Computed values

crystal & functional & remark & dissociation energy at 0 K [eV] \\
\hline
gas-phase reaction La(SH)$_3$⁻ → La(SH)$_2$ + SH⁻ & ωB97M-V//ωB97X-D3(BJ) & not checked against measurements & 3.10 \\
the gas-phase dissociation ZrCp2⁻ → ZrCp⁻ + Cp & ωB97M-V//ωB97X-D3(BJ) & not checked against measurements; spin-contaminated & 4.55 \\
the gas-phase dissociation SnMe(OMe)⁺ → SnMe⁺ + OCH3 & ωB97M-V//ωB97X-D3(BJ) & not checked against measurements & 1.95 \\
reaction AsHI⁺(g) → AsI⁺(g) + H(g) & ωB97M-V//ωB97X-D3(BJ) & not checked against measurements & 2.67 \\